Al(acac)I2 adsorbed on Al-terminated NiAl(100), acac: acetylacetonate by optB88-vdW//rev-vdW-DF2 (remark: the same calculation in rev-vdW-DF2 missed its lab check on binding energies) -> G_ads (harmonic), 10 Pa, 200 °C -2.38 eV, G_ads (harmonic), 10 Pa, 300 °C -2.06 eV, G_ads (harmonic), 10 Pa, 400 °C -1.75 eV